Simulation summary

rutile SnO2 in P42/mnm, Mo on Sn's site, net spin 1 μB at charge +1 and 2 μB at charge 0 by HISS (remark: such values missed their lab check) -> Franck–Condon shift dFC in charge state +1, from the geometry of charge state 0 0.96 eV, electron–phonon coupling strength (Huang–Rhys factor) in charge state +1, from the geometry of charge state 0 14, effective mode energy in charge state +1, one-dimensional +1/0 configuration coordinate 67 meV, Franck–Condon shift dFC in charge state 0, from the geometry of charge state +1 0.94 eV, electron–phonon coupling strength (Huang–Rhys factor) in charge state 0, from the geometry of charge state +1 14, effective mode energy in charge state 0, one-dimensional +1/0 configuration coordinate 64 meV
beta-trisilicon tetranitride, H_i-Ge_Si, M_tot = 1 μ_B at q = -2, M_tot = 0 μ_B at q = -3, metastable state at q = -3 by HSE (remark: it has rearranged away from the named sites; one charge is never the lowest (negative U); the pair isn't bound at some charges; such values missed their lab check) -> Franck–Condon shift dFC in charge state -2, from the geometry of charge state -3 1.12 eV, electron–phonon coupling strength (Huang–Rhys factor) in charge state -2, from the geometry of charge state -3 25, effective mode energy in charge state -2, one-dimensional -2/-3 configuration coordinate 39 meV, Franck–Condon shift dFC in charge state -3, from the geometry of charge state -2 0.97 eV, electron–phonon coupling strength (Huang–Rhys factor) in charge state -3, from the geometry of charge state -2 19, effective mode energy in charge state -3, one-dimensional -2/-3 configuration coordinate 45 meV
4H-carborundum, V_Si-Sc_Si, on two quasi-cubic Si lattice sites, total spin moment 2 μB in the -1 charge state and 3 μB in the -2 charge state, a metastable rather than ground state in the -2 charge state by HISS (remark: the same atoms are lower as another defect; the spin is unsure; a lower electronic state was found; the pair isn't bound at some charges; such values missed their lab check) -> Franck–Condon shift dFC in charge state -1, from the geometry of charge state -2 0.24 eV, Franck–Condon shift dFC in charge state -2, from the geometry of charge state -1 2.19 eV
aluminium nitride, Fe_Al center, net magnetization 5 μB (q = 0), 4 μB (q = -1) by HISS (remark: such values missed their lab check) -> Franck–Condon shift dFC in charge state 0, from the geometry of charge state -1 0.77 eV, electron–phonon coupling strength (Huang–Rhys factor) in charge state 0, from the geometry of charge state -1 8.4, effective mode energy in charge state 0, one-dimensional 0/-1 configuration coordinate 86 meV, Franck–Condon shift dFC in charge state -1, from the geometry of charge state 0 0.76 eV, electron–phonon coupling strength (Huang–Rhys factor) in charge state -1, from the geometry of charge state 0 8.7, effective mode energy in charge state -1, one-dimensional 0/-1 configuration coordinate 81 meV
rhombohedral perovskite lanthanum aluminium oxide, V_La center, net magnetization 1 μB (q = -2), 0 μB (q = -3) by HISS (remark: from an extrapolated curve; such values missed their lab check) -> Franck–Condon shift dFC in charge state -2, from the geometry of charge state -3 1.38 eV, electron–phonon coupling strength (Huang–Rhys factor) in charge state -2, from the geometry of charge state -3 50
zircon (ZrSiO4), V_O center, net magnetization 1 μB (q = +1), 0 μB (q = 0) by r²SCAN (remark: one charge is never the lowest (negative U); such values missed their lab check) -> Franck–Condon shift dFC in charge state +1, from the geometry of charge state 0 1.30 eV, electron–phonon coupling strength (Huang–Rhys factor) in charge state +1, from the geometry of charge state 0 31, effective mode energy in charge state +1, one-dimensional +1/0 configuration coordinate 36 meV, Franck–Condon shift dFC in charge state 0, from the geometry of charge state +1 1.29 eV, electron–phonon coupling strength (Huang–Rhys factor) in charge state 0, from the geometry of charge state +1 29, effective mode energy in charge state 0, one-dimensional +1/0 configuration coordinate 39 meV
baddeleyite-type hafnium(IV) oxide, V_O-V_O, at O sites with 4 Hf neighbors (average 2.20 Å) and 4 Hf neighbors (average 2.20 Å), spin moment 0 μB in the -2 charge state and 1 μB in the -3 charge state by r²SCAN (remark: the spin is unsure; one charge would lose its carrier to a band; such values missed their lab check) -> Franck–Condon shift dFC in charge state -2, from the geometry of charge state -3 0.47 eV, electron–phonon coupling strength (Huang–Rhys factor) in charge state -2, from the geometry of charge state -3 9.8, effective mode energy in charge state -2, one-dimensional -2/-3 configuration coordinate 29 meV, Franck–Condon shift dFC in charge state -3, from the geometry of charge state -2 0.42 eV, electron–phonon coupling strength (Huang–Rhys factor) in charge state -3, from the geometry of charge state -2 8.5, effective mode energy in charge state -3, one-dimensional -2/-3 configuration coordinate 26 meV
elemental silicon, Se_Si-Pt_Si, net magnetization 0 μB (q = +2), 1 μB (q = +1) by r²SCAN (remark: such values missed their lab check) -> Franck–Condon shift dFC in charge state +2, from the geometry of charge state +1 0.11 eV, electron–phonon coupling strength (Huang–Rhys factor) in charge state +2, from the geometry of charge state +1 5.4, effective mode energy in charge state +2, one-dimensional +2/+1 configuration coordinate 20 meV, Franck–Condon shift dFC in charge state +1, from the geometry of charge state +2 0.08 eV, electron–phonon coupling strength (Huang–Rhys factor) in charge state +1, from the geometry of charge state +2 4.2, effective mode energy in charge state +1, one-dimensional +2/+1 configuration coordinate 19 meV